First-principles data

crystal  space group  system  functional  remark  absorption onset (α = 1 μm⁻¹) [eV]
ZnMn4O5  I-4  gap: HSE06, wavelength: 589, thickness: 500  r²SCAN+U with independent particles and HSE06's gap, where absorption reaches 1 per μm  by direct transitions alone, 0.13 eV above the indirect gap  1.95